{"formula": "InGaSe2", "sg": "Pm", "case": "nanosheet, 1 ML", "xc": "HSE06@PBE", "calculated band gap [eV]": 2.5}
{"formula": "(11-20) InGa2Al2Sb5 surface", "sg": "R3m", "case": "4.5 Å thick film", "xc": "PBE", "surface energy [J/m2]": 0.4}